Nb2Ru6TaTi3 (space group P-3m1, no. 164), neutral V_Ti center (site 2 of 2), 36-atom supercell, elemental reference states
functional: DFT-PBEsol
formation energy E_f: 1.97 eV

Al5As3InN3 (space group Cm, no. 8), neutral V_As center (site 1 of 3), 36-atom supercell, elemental reference states
functional: AM05
remark: doubtful: it includes the strain energy of another functional's geometry
formation energy E_f: 1.47 eV

YPd9In2 (space group P4/mmm), neutral N interstitial, 24-atom cell, from the pure elements
functional: DFT-PBEsol
formation energy E_f: 1.04 eV

Ta3Mo5 (space group Cmmm), neutral Mo-on-Ta antisite (site 1 of 2), 32-atom cell, Mo-rich
functional: DFT (r2SCAN)
formation energy E_f: -0.12 eV